| formula | symmetry | system | method | remark | result |
|---|---|---|---|---|---|
| AlAuSc | P-62c, hexagonal | Pd at the Au position (next to 6 Al and 3 Sc), 1 in every 12 substituted | r2SCAN meta-GGA | doubtful: the cells may differ in a second way, such as a distortion that only some of them made, so their differences needn't come from the stated change | density of states N(E) averaged over approximately E_F ± 0.4 eV 0.329 states/eV per atom |
| scheelite-type strontium molybdate(VI) | - | Cd at the Mo position, 1 in every 4 substituted | HSE12 | doubtful | theoretical largest spacing between adjacent energy levels near the Fermi level 3.823 eV |
| As2HfS2Zr | Imm2, orthorhombic | (100) surface plane, t_film = 7.1 Å | DFT (PBEsol) | - | E_vac − E_F 4.24 eV |
| CaPd9Zr2 | P4/mmm, tetragonal | Mo at the Zr position, 1 in every 4 substituted | r2SCAN meta-GGA | - | a-axis lattice constant 4.001 angstrom; cell length c 12.09 angstrom; mean distance between the dopant and its 12 nearest neighbours 2.774 angstrom; change in cell volume per atom -1.326 % |
| Fe4Ni3Pd2Pt | P4mm, tetragonal | - | DFT (PBEsol) | - | atomic volume 12.2 Å^3/atom |
| Au2Ta | Cmmm, orthorhombic | - | r2SCAN+SOC | - | atomic volume 17.0 Å^3/atom |
| tetragonal strontium hafnium oxide | I4/mcm, tetragonal | Rb at the Sr position, 1 in every 8 substituted | RS-DDH | doubtful | total spin moment m_s of the cell 1 μ_B |
| Ca6FeN5 | P63/mcm, hexagonal | neutral interstitial F, 24-atom simulation cell | r2SCAN meta-GGA | doubtful: the average over energy may be far from the value at the Fermi level itself, and can even change the other way | density of states N(E) averaged over approximately E_F ± 0.4 eV 0.124 states/eV per atom; spin polarization P close to the Fermi level 85.83 % |
| monoclinic distrontium silicate | - | Re at the Sr position (17-fold site), 1 in every 16 substituted | DFT (PBEsol) | doubtful: two programs disagree under PBEsol | maximum local spin moment 1.680 μ_B |
| Mo3NbS4Se4 | P-6m2, hexagonal | I at the Se position (next to 3 Nb), 1 in every 16 substituted | r2SCAN+rVV10 | - | density of states N(E) averaged over approximately E_F ± 0.4 eV 0.176 states/eV per atom |
| Al4P3As | P3m1 | Si substituting for As, 1 in 4 | HSE06 hybrid DFT | - | theoretical occupied-unoccupied gap 0.000 eV |
| BeCu | Pm-3m, cubic | (110) surface plane, t_film = 3.8 Å | DFT (PBEsol) | - | E_vac − E_F 5.00 eV |
| Au4CaSc | - | thin film exposing the (110) face, ≈10 Å thick, Au → Pd substitution at the outermost Au sites | HISS | doubtful | density of states N(E) averaged over approximately E_F ± 0.2 eV 0.354 states/eV per atom |
| As3In8P4Sb | Cm, monoclinic | Hg at the In position (site 7 of 8), 1 in every 16 substituted | r2SCAN+SOC | doubtful: it includes the strain energy of another functional's geometry | energy of substitution 1.16 eV |
| CaGa2Rh3 | P6/mmm, hexagonal | Zn at the Ga position, 1 in every 12 substituted | r2SCAN meta-GGA | - | energy of substitution 0.92 eV |
| Pd9PtSn2 | P4/mmm, tetragonal | - | DFT (PBEsol) | - | density of states N(E) averaged over approximately E_F ± 0.4 eV 0.921 states/eV per atom |
| CrV11 | Cmmm, orthorhombic | (010) surface plane, t_film = 6.3 Å | HSEsol | - | theoretical VBM–CBM gap 0.00 eV |
| PrMn2Ge2 | I4/mmm | - | DFT (PBEsol) | doubtful | density of states N(E) averaged over approximately E_F ± 0.2 eV 1.572 states/eV per atom; spin polarization P close to the Fermi level 59.94 % |
| Cr2S4Zr | - | thin film exposing the (001) face, around 11 Å in thickness, indices relative to the ordered structure's axes, outermost S exchanged for O | PBEsol+SOC | - | net magnetic moment μ 0.65 μ_B/atom |
| AlBGaN3 | Cc, monoclinic | neutral vacant Al site, 36-atom simulation cell | HSE06 hybrid DFT | - | mean radial shift ⟨Δr⟩ of the defect's first neighbours (negative if inward) 0.170 angstrom; largest atomic shift in the host crystal 0.209 angstrom |
| Sr2ZrAlO6 | Fm-3m | neutral Sr-on-Zr antisite, 40-atom cell, from the pure elements | PET-OMat-S (machine-learned potential) | - | defect formation enthalpy ΔH_f 8.29 eV |
| corundum-type Ti2O3 | R-3c | Li substituting for Ti, 1 in 16 | r2SCAN meta-GGA | - | a-axis lattice constant 5.067 angstrom; cell length c 13.80 angstrom; mean distance between the dopant and its 6 nearest neighbours 2.122 angstrom; change in cell volume per atom -0.873 % |
| CuFe2Ni3 | P4/mmm, tetragonal | (110) surface plane, t_film = 5.3 Å | r2SCAN meta-GGA | - | net magnetic moment μ 1.37 μ_B/atom |
| ScNbGe | P4/nmm | - | PET-OMAD-S (machine-learned potential) | - | atomic volume 18.5 Å^3/atom |
| In2PtY6 | P-62m, hexagonal | neutral interstitial Pt, 27-atom simulation cell | r2SCAN meta-GGA | - | largest atomic shift in the host crystal 0.591 angstrom |
| MnPdSi2Y | - | thin film exposing the (100) face, ≈8 Å thick, Mn → Cu substitution at the outermost Mn sites | r2SCAN meta-GGA | - | E_vac − E_F 4.19 eV |
| S4SnZr | P21, monoclinic | (100) surface plane, t_film = 12.5 Å | HSE12 | - | theoretical E_g (direct) 1.731 eV |
| AuCu3Sn4Sr2 | C222, orthorhombic | - | r2SCAN meta-GGA | - | a-axis lattice constant 6.470 angstrom; b-axis length 6.472 angstrom; cell length c 10.89 angstrom |
| MnNi2Al3 | - | (110) film, about 8 Å thick, with In for the outermost Al | DFT-LDA | - | density of states N(E) averaged over approximately E_F ± 0.2 eV 0.555 states/eV per atom; spin polarization P close to the Fermi level -6.09 %; maximum local spin moment 2.521 μ_B |
| Cd2MgTe4Zn | R3m, rhombohedral | Sb at the Te position (next to 1 Cd and 3 Zn), 1 in every 16 substituted | r2SCAN meta-GGA | doubtful: the moment doesn't fit the electron count, so bands are partly filled on this k-mesh | total spin moment m_s of the cell 0.527 μ_B; maximum local spin moment 0.097 μ_B |
| TaW4S9Te | R3m | neutral Te-on-W antisite (site 1 of 4), 45-atom cell | r2SCAN meta-GGA | - | density of states N(E) averaged over approximately E_F ± 0.4 eV 0.199 states/eV per atom |
| As8Sc5Ti3 | Cm, monoclinic | - | r2SCAN meta-GGA | - | atomic volume 19.4 Å^3/atom |